Simulation summary

molybdenum monoboride (001) grown on tungsten carbide (10-10); r2SCAN+rVV10; ideal work of separation (W_sep) 4.96 J/m²; minimum interfacial distance 1.63 Å; contact potential difference Φ(MoB) − Φ(WC) -0.775 eV
calcium scandate (001)/tin dioxide (100); r2SCAN+rVV10 with HSE06 band edges; valence band offset Ev(CaSc2O4) − Ev(SnO2) 1.34 eV; conduction band offset Ec(CaSc2O4) − Ec(SnO2) 3.68 eV
gallium(001)/AlGaAs2(100) [zincblende (110)] interface; r2SCAN+rVV10 with HSE06 band edges (remark: this method failed a lab check: a barrier's change between two metals on one substrate); electron barrier height 1.14 eV; hole barrier height 0.610 eV
WSe2 on HfS3; r2SCAN+rVV10; areal binding energy 17.7 meV/Å^2; interlayer distance d 3.46 Å; interfacial dipole shift -0.00978 eV
chromium(110)/yttrium disilicate (110) (thortveitite type); r2SCAN+rVV10 (remark: this method failed a lab check: a work of adhesion's change between two substrates); separation work 1.59 J/m²; work of adhesion (capped at twice the metal surface energy) 1.59 J/m²; equilibrium contact angle 120 °
(100) Nb2Sr2O7 surface in Fd-3m, #227; DFT-r2SCAN; surface energy 1.24 J/m²
ZnO2H2(001)/cadmium telluride (110); r2SCAN+rVV10 with HSE06 band edges; valence band offset Ev(ZnO2H2) − Ev(CdTe) -2.38 eV; conduction band offset Ec(ZnO2H2) − Ec(CdTe) 1.26 eV
junction between potassium tantalate and CaxPb1−xSnO3 (x = 0.5) on SrSn0.25Ti0.75O3(001); a dielectric-dependent hybrid+SOC (remark: this method failed a lab check: barrier for electrons); conduction band offset Ec(Ca0.5Pb0.5SnO3) − Ec(KTaO3) 0.638 eV